DFT results

Compound	Case	Functional	WF [eV]
Ca1 Pd5 Sc4	slab model of the (110) surface, around 9 Å in thickness, indices relative to the ordered structure's axes	r2SCAN	3.40
orthorhombic FeB₄	(010)-oriented surface, 7.9 Å thick film	LDA	6.07